Simulation summary

Within r2SCAN, quadruple perovskite SrCu3Sn4O12 is found to have a mean onsite force constant of the strontium atoms of 128 N/m, a mean onsite force constant of the copper atoms of 204 N/m, a mean onsite force constant of the tin atoms of 407 N/m and a mean onsite force constant of the oxygen atoms of 212 N/m.

orthorhombic C8H12S2 (Cmce, No. 64) was studied in r²SCAN+rVV10, where its mean onsite force constant of the carbon atoms equals 749 N/m, its mean onsite force constant of the hydrogen atoms equals 223 N/m and its mean onsite force constant of the sulfur atoms equals 260 N/m.

Zn8TeSe7 (F-43m) was studied in r2SCAN, where its mean onsite force constant of the zinc atoms equals 96 N/m, its mean onsite force constant of the tellurium atoms equals 155 N/m and its mean onsite force constant of the selenium atoms equals 134 N/m.

Within r2SCAN, In2Ti2O7 (C2/m) is found to have a mean onsite force constant of the indium atoms of 249 N/m, a mean onsite force constant of the titanium atoms of 499 N/m and a mean onsite force constant of the oxygen atoms of 217 N/m.

Within r2SCAN, Ag2F5 (C2/m) is found to have a mean onsite force constant of the silver atoms of 325 N/m and a mean onsite force constant of the fluorine atoms of 109 N/m.

Within r2SCAN, tetragonal hafnium tetrafluoride is found to have a mean onsite force constant of the hafnium atoms of 440 N/m and a mean onsite force constant of the fluorine atoms of 148 N/m.

Within r2SCAN, orthorhombic Ba1 Mg1 Sn1 (Pnma, No. 62) is found to have a mean onsite force constant of the barium atoms of 53 N/m, a mean onsite force constant of the magnesium atoms of 51 N/m and a mean onsite force constant of the tin atoms of 67 N/m.

Within r2SCAN, tetragonal Ag1 O8 Te2 Y1 (I-4, No. 82) is found to have a mean onsite force constant of the silver atoms of 70 N/m, a mean onsite force constant of the yttrium atoms of 173 N/m, a mean onsite force constant of the tellurium atoms of 735 N/m and a mean onsite force constant of the oxygen atoms of 216 N/m.